an O vacancy with 2 N in place of 2 O beside it near the interface of amorphous SiO2 on amorphous InGaZnO4, 1.3 Å into the amorphous InGaZnO4 from interface 1 by hybrid DFT (HSE06) (remark: one site in one model; shallow levels aren't counted; the defect moves or rebonds away from this site; a nearby site is lower; a lower state of another sort isn't counted; includes a wider rearrangement of the stack) => equilibrium charge state for EF = E_VBM of a-InGaZnO4 4 e, most stable charge state when EF lies at the CBM of a-InGaZnO4 0.00 e